Compound & Space group & Functional & Result \\
\hline
Co$_{6}$FeMn & Amm2, No. 38 & r²SCAN & formation energy from the elements -0.11 eV atom⁻¹ \\
keatite (silicon(IV) oxide) & P4$_{3}$2$_{1}$2, No. 96 & r2SCAN with the gap of HSE06, with independent particles & largest principal static electronic refractive index n(0) 1.49; Wemple–DiDomenico oscillator energy 15.2 eV \\